Computed values

crystal; symmetry; case; method; distance from Sc to O (the 3 nearest O) [Å]; stretching force constant between Sc and O (the 3 nearest O) [eV/Å²]; distance from Sc to O (the 4th to 5th nearest O) [Å]; stretching force constant between Sc and O (the 4th to 5th nearest O) [eV/Å²]
rhombohedral Ga1 In1 O4 Zn1; R3m; Sc substitutional on Ga (Sc_{Ga}), ordered approximant, zero net defect charge; HSE06 hybrid DFT; 2.00; 9.2; 2.07; 5.2